orthorhombic Al₃Ga₂N₅ (Imm2), at 5 GPa; PBEsol; lowest optical phonon at the zone centre (negative if imaginary): 130.8 cm⁻¹; mean lattice thermal conductivity at 300 K: 108.4 W/(m K); mean lattice thermal conductivity at 300 K with a single isotope of each element: 114.5 W/(m K)